Formula & Space group & System & Theory & Remark & Barrier to splitting gaseous H2 in RPBE [eV] & Transition-state energy for splitting H2 in RPBE [eV] \\
\hline
rhodium tin telluride Rh$_{2}$SnTe & Pmn2$_{1}$ & (101) surface plane & RPBE & on the Te side of (101), nearest to Rh & 0.22 & 0.22 \\